Calculated properties

According to DFT-LDA, the (100) surface of In5As2Sb3 (I-4m2) (9.2 Å film) has an ionization energy of 4.76 eV.

At the DFT (PBE) level, ordered In0.75Ga0.25Te (100) (I-42m, no. 121) (t_film = 4.1 Å) shows an ionization energy of 4.54 eV.

At the hybrid DFT (HSE06) level, CdHgSTe (11-20) (P3m1, no. 156) (t_film = 8.7 Å) shows an ionization energy of 5.82 eV.

At the hybrid DFT (HSE06) level, a freestanding sheet of GeTiO3 (R-3, no. 148) (1L nanosheet) shows an ionization energy of 6.35 eV.

In the lab, AlN (P63mc) shows an ionisation energy of 9.5 eV (air-exposed epitaxial film, unchanged after sputter and anneal, synchrotron ARUPS). According to DFT (PBE), AlN (110) (F-43m, no. 216) (t_film = 6.2 Å) has an ionization energy of 5.68 eV.

According to DFT (PBEsol), Li2NbBiO6 (11-20) (R-3, no. 148) (t_film = 5.3 Å) has an ionization energy of 6.76 eV.

At the DFT-LDA level, La2YScO6 (010) (Cm, no. 8) (t_film = 5.6 Å) shows an ionization energy of 4.17 eV.

At the PBE+D3 level, ordered InAs0.8Sb0.2 (100) (I-4m2, no. 119) (t_film = 4.4 Å) shows an ionization energy of 4.74 eV.

According to PBE+D3(BJ), a sheet of Mo3S4Se2 (Cm) (1 layer) (remark: doubtful) has an ionization energy of 5.97 eV.

According to PBEsol+D3(BJ), chalcopyrite CdGeAs2 (110) (I-42d, no. 122) (t_film = 4.2 Å) has an ionization energy of 5.24 eV.

According to HSE03, a freestanding sheet of HfSSe (P-3m1, no. 164) (3-layer) (remark: doubtful) has an ionization energy of 6.06 eV.

According to DFT-LDA, a freestanding sheet of ordered W0.5Mo0.5Se2 (Pmma, no. 51) (2-layer) has an ionization energy of 5.26 eV.

According to DFT-LDA, a sheet of Sb2Se2Te (R3m) (3 layers) (remark: doubtful) has an ionization energy of 4.66 eV.

At the HSEsol level, a slab model of the (001) surface of FeS2 (thickness ≈ 8 Å, Se substituted for the outermost S) shows an ionization energy of 5.84 eV.

Measurements on CdS (phase not stated) find an ionisation energy of 7.26 eV (photothreshold). According to r2SCAN+D3(BJ), CdS (11-20) (P63/mmc, no. 194) (t_film = 15.3 Å) has an ionization energy of 6.27 eV.

According to rev-vdW-DF2, MgScSe2I (100) (I-4m2, no. 119) (t_film = 4.3 Å) has an ionization energy of 5.30 eV.